First-principles data

- amorphous InGaZnO4 (cooled at 270 K/ps), O atom (bonded to 2 In and 2 Ga; 2.79 Å from the defect) at an O vacancy (charge 0; the missing O was bonded to 2 In and 1 Ga; nearest metals In at 1.7 Å, In at 2.1 Å, Ga at 2.4 Å, Ga at 3.1 Å and Ga at 3.4 Å): r²SCAN (remark: not checked against measurements; a learned potential made the glass; the structure isn't a minimum in HSE06; with the core hole its sign may differ) O 1s binding energy shift in the initial-state approximation, relative to the O mean in the pristine film 0.31 eV, initial-state O 1s core-level shift (CLS) from the same atom's binding energy in the pristine structure 0.31 eV